First-principles data

According to G₀W₀@r2SCAN, before the exciton, Ca2AuTaO6 (P21/m) has a calculated G0W0 band gap without excitonic effects of 3.08 eV. According to G₀W₀@r2SCAN, before the exciton, BaS₂Sn (P2₁/c) has a calculated G0W0 band gap without excitonic effects of 2.80 eV. According to G₀W₀@r2SCAN, before the exciton, SiPN3 (P21) has a calculated G0W0 band gap without excitonic effects of 6.72 eV.